Computed values

We ran r²SCAN on CaMgCu4O6 (space group No. 25) and found that its density of states within about 0.4 eV of the Fermi level is 0.318 states/eV per atom.